r2SCAN run on CaPdPtGe2 [P4/nmm], (101) surface, ending in half a plane of Ca over PdGe finished: surface energy = 1.01 J/m2
r2SCAN run on tetragonal Ba2Mn2OSe2F2 [I4/mmm], (103) surface plane, MnO-terminated, with Se beneath, from the bulk band edges finished: ionization energy = 3.78 eV
r2SCAN+rVV10 with HSE06 band edges run on orthorhombic lead sulphide (PbS) [Cmcm], Pb-site vacancy (V_Pb), in the growth limit that most favours this defect (remark: further charges may be stable) finished: formation energy with Fermi level at valence band top (charge +2) = 0.15 eV, formation energy with Fermi level at valence band top (charge +1) = 1.16 eV, formation energy with Fermi level at valence band top (charge 0) = 1.15 eV, formation energy with Fermi level at valence band top (charge -2) = 2.02 eV
r2SCAN+rVV10 with HSE06 band edges run on orthorhombic CsSmSiS4 [P212121], Tb-for-Sm substitution (Tb_Sm), in the growth limit that most favours this defect finished: formation energy with Fermi level in mid gap = -0.01 eV
r2SCAN with HSE06 band edges run on monoclinic Cu2ZnSiTe3S [Cm], Cu-site vacancy (V_Cu), in the growth limit that most favours this defect finished: formation energy with Fermi level at valence band top (charge 0) = 0.53 eV, formation energy with Fermi level at valence band top (charge -1) = 0.56 eV
HSE06 run on tetragonal silver orthosilicate (Ag4SiO4) [P42/n], O interstitial (O_i) finished: transition level above valence band (+1/0) = 0.32 eV, transition level below conduction band (+1/0) = 1.53 eV, transition level above valence band (0/-1) = 1.29 eV, transition level below conduction band (0/-1) = 0.56 eV
r2SCAN+rVV10 with HSE06 band edges run on orthorhombic Rb2AgNbS4 [Fddd], F-for-S substitution (F_S) finished: emission width at 300 K (hole capture at charge 0) = 0.44 eV
HSE06 run on BaSiO3 [R-3m], N on O's site, site 9e at 0.5 0 0 finished: transition level above valence band (+1/0) = 0.94 eV, transition level below conduction band (+1/0) = 4.37 eV, transition level above valence band (0/-1) = 1.65 eV, transition level below conduction band (0/-1) = 3.66 eV